Calculated properties

## Rb2SbBr6 (Fm-3m, no. 225), biaxial ε_∥ = -3%, (001) plane
PBEsol results
density of states within about 0.2 eV of the Fermi level: 0.301 states/eV per atom
energy relative to the unstrained cell: 4.750 meV/atom
mean in-plane stress, positive in tension: -0.778 GPa

## Ca2Ag2SbAs (Pmm2, no. 25)
PBE results
density of states within about 0.2 eV of the Fermi level: 0.310 states/eV per atom

## Ru2BaSrO6 (P4/mmm, no. 123)
LDA results
remark: doubtful
density of states within about 0.2 eV of the Fermi level: 0.787 states/eV per atom
largest spin moment on one atom: 0.674 μB

## Ga2Se2Te, 2D sheet
rSCAN results
density of states within about 0.2 eV of the Fermi level: 0.243 states/eV per atom

## NiFe (Pm-3m)
TPSS results
density of states within about 0.2 eV of the Fermi level: 1.442 states/eV per atom
mean Fermi velocity: 2.654 10⁵ m/s
spin polarisation near the Fermi level: -79.29 %
largest spin moment on one atom: 2.826 μB
measured: Fe0.5Ni0.5 (alloy, Fm-3m): ordered moment 2.6 μB (for Fe, neutron diffraction and magnetometry)

## Sn3Si7 (I-4m2), -0.75% uniaxial strain along [001]
PBEsol results
density of states within about 0.2 eV of the Fermi level: 0.146 states/eV per atom
energy relative to the unstrained cell: 0.350 meV/atom
uniaxial stress, positive in tension: -0.617 GPa

## Ru3Ta (Pm-3m, no. 221), uniaxial strain ∥ [110]: +0.5%
vdW-DF-C09 results
density of states within about 0.2 eV of the Fermi level: 1.098 states/eV per atom
mean Fermi velocity: 4.913 10⁵ m/s

## AlHfCaSrO6 (F-43m, no. 216)
PBEsol results
density of states within about 0.2 eV of the Fermi level: 0.449 states/eV per atom